1. CrTa₃S₆ [P6₃22, #182]: r²SCAN Cr magnetic moment 2.89 μ_B
2. K₃MnNp₂Te₆ [C2/m, #12]: r2SCAN+rVV10 Mn magnetic moment 4.51 μ_B, Np magnetic moment 3.67 μ_B
3. gamma′-Ni₃Ga: r²SCAN Ni magnetic moment 0.38 μ_B
4. La₂Fe₅Si₄ [Fmmm, #69]: r²SCAN La magnetic moment -0.07 μ_B